formula & case & method & remark & energy of the molecule beside the bond before it reacts (relative to the free gas and the empty glass) [eV] \\
\hline
As$_2$Se$_3$ in the amorphous state & reaction As-As + HF → As-F + H-As of one molecule with one As-As bond, at one 2.55 Å bond picked for a low transition state, with the attacked As bonded to 2 Se and 1 As, and the leaving As to 2 Se and 1 As at angles of 101° and 103° to the bond & r²SCAN+rVV10 & not checked against measurements; a learned potential made the glass & -0.46 \\
GeSe in the amorphous state & reaction Ge-Se + CH3OH → Ge-OCH3 + H-Se of one molecule with one Ge-Se bond, at one 2.41 Å bond picked for a low transition state and for a low product, with the attacked Ge bonded to 1 Se and 3 Ge, and the leaving Se to 2 Ge at an angle of 113° to the bond & rev-vdW-DF2 on r²SCAN+rVV10 geometries & not checked against measurements; a learned potential made the glass & -0.70 \\
Si-rich hydrogenated amorphous silicon nitride (a-SiN:H, 13 at.% H, Si$_{52}$N$_{56}$H$_{16}$ supercell) & reaction Si-H + HBr → Si-Br + H2 of one molecule with one Si-H bond, at one 1.49 Å bond picked as typical, with the attacked Si bonded to 2 H and 2 N, and the leaving H to 1 Si & r²SCAN on r²SCAN+rVV10 geometries & not checked against measurements; the glass is a bond-switching model & 1.45 \\